Simulation summary

## interstitial O in amorphous In-Zn oxide (In:Zn = 1:3)
HSE06 results
remark: a learned potential made the glass; not checked against measurements, and a related check on crystals missed
σ of ε(0/-2) over sites: 0.15 eV
standard deviation over sites of the (0/-2) transition level above the valence band maximum: 0.18 eV

## monoclinic hafnium oxide, complex formed by a substitutional Y impurity at the Hf site and a substitutional C impurity at the O site (YHf–CO), q = +3, 3-coordinate O site, point group C1
HSE06 at r2SCAN's lattice results
mean separation of the defect's carbon atom from 2 neighbouring oxygen atoms: 1.279 angstrom

## clean W(110), reaction Hf(MeCp)2Me(OMe) → Hf(MeCp)2(OMe)* + Me* (Hf(MeCp)2Me(OMe) = methoxo(methyl)bis(methylcyclopentadienyl)hafnium) at a full inhibitor layer of pyridine (bound by pyridine → C5H4N* + ½ H2; 4.7 per nm²), less one molecule per cell,, 1.48 nm² periodic slab model
optB88-vdW//r2SCAN+rVV10 results
remark: not checked against measurements
ΔE<sub>TS</sub> (vs. separated reactants): 1.21 eV
energy barrier with respect to the adsorbed state: 2.28 eV
transition-state energy difference between the inhibited and uninhibited surfaces (inhibited − uninhibited, each at its best site): 3.62 eV

## silicon-I, complex formed by an interstitial Mn atom and a substitutional B impurity (Mn<sub>i</sub>–B<sub>Si</sub>), charge 0, spin 2, about Cs symmetry, nucleus: Si with 4 Si at 2.35 to 2.36 Å, 4.8 Å from the atom with the most spin, mean of 2 alike
PBEsol on HSE06 geometries results
remark: the isotropic part lacks core polarization
isotropic part of the ²⁹Si hyperfine tensor: -3.65 MHz
b(²⁹Si) (A∥ = a + 2b): -1.02 MHz